Simulation summary

crystal, symmetry, system, theory, remark, result
hexagonal GaN, P6_3mc, "V_N-mediated F_N diffusion, wurtzite, charge state +3", HSE06, "The guest and the vacancy have formal charges of one sign, so they may repel, and be kept together only by the definition", barrier to migration along the (0 0 1) plane 3.42 eV; peak energy of the highest guest-atom jump 3.22 eV
SiC, -, "diffusion of interstitial Fe, 4H, charge state 0, unpaired electrons: 2", CCSD(T) embedded in RPA+, this method missed its lab check, hopping barrier within the (0 0 1) plane 2.33 eV
rhombohedral YOF, -, "diffusion of interstitial F, ion charge: -1, path: the easiest", r²SCAN on a learned potential's paths, -, Em 1.14 eV
pyrochlore Lu2Sn2O7, -, "V_Lu migration, ion charge: 3, path: the easiest", r²SCAN on a learned potential's paths, -, Em 2.61 eV
AlAs, -, "diffusion of interstitial Br, zinc-blende, charge state +1", CCSD(T) embedded in RPA+, not checked against measurements, activation energy for 3D migration 1.23 eV
BaBiBSe4, C2/m, "Ba migration by the vacancy mechanism, charge: 2, path: the easiest", HSE06 on a learned potential's paths, -, Em 0.82 eV
orthorhombic perovskite LaGaO3, -, "V_La migration, ion charge: 3, path: the easiest", HSE06 on a learned potential's paths, -, Em 3.44 eV
Y2O3, -, "O migration by the vacancy mechanism, bixbyite, charge +2", RPA+ on HSE06's orbitals, not checked against measurements, "Em (shortest jump, 2.92 Å) 1.02 eV"
cubic Sc2O3, Ia-3, "V_Sc-mediated Zn_Sc diffusion, bixbyite, charge state -4", HSE06, "The guest and the vacancy have formal charges of one sign, so they may repel, and be kept together only by the definition", migration barrier for 3D diffusion 2.38 eV; peak energy of the highest guest-atom jump 1.48 eV
SnO2, P42/mnm, "Al migration by the interstitial mechanism, rutile, charge +3", r2SCAN, -, migration energy along [0 0 1] 0.25 eV; migration barrier ΔEm in all three dimensions (upper limit) 2.68 eV
ZnTe, -, "Mn migration by the interstitial mechanism, zinc-blende, charge +1, unpaired electrons: 4", r2SCAN, this method missed its lab check, activation energy for 3D migration 0.41 eV
ZrO2, -, "diffusion of interstitial Cu, monoclinic, charge state +1", RPA+ on HSE06's orbitals, this method missed its lab check, hopping barrier within the (1 0 0) plane 1.86 eV
rhombohedral Sr3YAl8, R3m, "diffusion of interstitial Al, path: the easiest", r²SCAN on a learned potential's paths, -, Em 0.17 eV
orthorhombic NiSi, Pnma, "V_Ni-mediated Au_Ni diffusion, orthorhombic", r2SCAN, -, migration energy along [0 1 0] 2.58 eV; peak energy of the highest guest-atom jump 1.59 eV; migration barrier ΔEm in all three dimensions (upper limit) 2.59 eV
cubic In2O3, Ia-3, "diffusion of interstitial vanadium, bixbyite, charge state +3, unpaired electrons: 2", r2SCAN, -, migration barrier for 3D diffusion 1.69 eV
InP, -, "diffusion of interstitial Ru, zinc-blende, charge state 0, unpaired electrons: 2", HSE06, -, activation energy for 3D migration 0.49 eV
orthorhombic RbLiThS3, Cmcm, "diffusion of interstitial Li, ion charge: 1, path: the easiest", HSE06 on a learned potential's paths, -, Em 0.29 eV
MgSi2, R-3m, "Si migration by the interstitial mechanism, path: the easiest", r²SCAN on a learned potential's paths, -, Em 0.21 eV
HfO2, -, "diffusion of interstitial S, polar orthorhombic, charge state +2", CCSD(T) embedded in RPA+, this method missed its lab check, migration energy along the [0 0 1] direction 1.30 eV
β-ZnMoO4, -, "V_O migration, ion charge: -2, path: the easiest", HSE06 on a learned potential's paths, -, Em 1.02 eV
WS2, -, "diffusion of interstitial B, bulk 2H, charge state -1", CCSD(T) embedded in RPA+, "The program warned of gap_may_close; The region's orbitals weren't clearly set apart from the rest in both structures, so the two regions may not be alike; The program warned of embedding_orbital_count_uncertain and gap_may_close; this method missed its lab check", hopping barrier within the (0 0 1) plane 1.34 eV
orthorhombic BaDyCuTe3, Cmcm, "diffusion of interstitial Cu, ion charge: 1, path: the easiest", r²SCAN+rVV10 on a learned potential's paths, -, Em 0.77 eV
monoclinic Al2O3, C2/m, "diffusion of interstitial Ag, θ-phase, charge state +1", HSE06, "The lowest form's or the saddle's largest moves, in the smaller cell and then in HSE06, add up to over 0.8 Å, so HSE06's value is less sure", migration energy along [0 1 0] 0.29 eV
SrTiO3, I4/mcm, "S migration by the interstitial mechanism, tetragonal, charge 0", HSE06, -, migration barrier for 3D diffusion 0.78 eV
tetragonal CaWO4, -, "V_Ca migration, ion charge: 2, path: the easiest", HSE06 on a learned potential's paths, -, Em 1.79 eV
cubic GaP, F-43m, "V_P-mediated As_P diffusion, zinc-blende, charge state +1", r2SCAN, -, migration barrier for 3D diffusion 2.89 eV; peak energy of the highest guest-atom jump 2.48 eV
tetragonal ZrSiO4, I4_1/amd, "diffusion of interstitial Ta, zircon-type, charge state +2, unpaired electrons: 1", HSE06, -, migration energy along [0 0 1] 0.35 eV
cubic Ge, Fd-3m, "diffusion of interstitial Fe, diamond-cubic, charge state +1, unpaired electrons: 3", r2SCAN, "The search reached its limit of time before it had tried every likely hop, so a lower path is likelier than usual", migration barrier for 3D diffusion 0.29 eV
Ga2O3, -, "diffusion of interstitial Mn, β-phase, charge state +2, unpaired electrons: 5", RPA+ on HSE06's orbitals, this method missed its lab check, migration energy along the [0 1 0] direction 0.66 eV
HfSiO4, -, "V_O-mediated N_O diffusion, zircon-type, charge state -1", RPA+ on r²SCAN's orbitals, At the highest saddle the closed shell isn't the lowest electronic state; this method missed its lab check, migration energy along the [0 1 0] direction 4.07 eV
trigonal SiO2, P3_221, "diffusion of interstitial Au, α-quartz, charge state +1", r2SCAN, -, migration energy along [0 0 1] 0.33 eV; migration barrier ΔEm in all three dimensions (upper limit) 1.09 eV
cubic ordered Si0.5Ge0.5, F-43m, "diffusion of interstitial Zn, ordered zinc-blende, charge state +2", r2SCAN, -, migration barrier for 3D diffusion 0.33 eV